DFT results

According to PBEsol ΔSCF on r²SCAN+rVV10 geometries, a C atom (in CO2; bonded to 2 O, and to O of the surface) of reacted CO2 (turned into CHO3 (with OH from the slab, on In and Zn)) on am-InGaZnO4 with a surface OH concentration of 6.9 per nm² (0.86 nm⁻² coverage) (remark: not checked against measurements; one small patch, and a learned potential made the glass; the surface is metastable, as it has a lower form; other products may be lower; less sure, as electrons probably drifted into a level that the hole pulls down) has a C 1s BE shift from C with 2 bonded O neighbors in CO2 vapor of -2.82 eV.

At the rev-vdW-DF2//r²SCAN+rVV10 level, the reaction Ru(chd)(CO)3 → C9H7O3Ru* + H* (by C-H scission, on the surface's metal atoms; Ru(chd)(CO)3 = tricarbonyl(1,3-cyclohexadiene)ruthenium) at a full inhibitor layer of acetylacetone (enol) (bound by Hacac → C5H7O2* + ½ H2; 3.4 per nm²), less one molecule per cell, on bare (100) face of TiN (simulation cell cross-section 1.78 nm²) (remark: not checked against measurements; from a constrained structure, not a true saddle; its electronic state is in doubt) shows an activation energy E_a referenced to the adsorbed state of 2.32 eV.

At the DFT-LDA level, zinc and titanium co-doped zinc blende AlN, 8.33 at.% Zn and 8.33 at.% Ti on the cation sublattice (cell and ions relaxed to zero stress, single Al40Zn4Ti4N48 SQS cell) (remark: not checked against measurements) shows a cell length a of 4.373 Å.

At the ωB97X-D3(BJ) level, the transition state of the gas-phase silylation Rh(C2H4)2(acac) + Si2H6 → Rh(C2H4)2(SiH3) + SiH3OC(CH3)(CHC(CH3)(O)) (singlet path, step 2 of 2; acac: acetylacetonate) shows a r(Si–O) for the bond made in the reaction of 1.81 Å and a Si–O Mayer BO (bond made in the reaction) of 0.66.